DFT results

formula & symmetry & functional & formation energy per atom [eV per atom] \\
\hline
SrCeCuSe2S & Cmcm & r²SCAN+rVV10 & -1.83 \\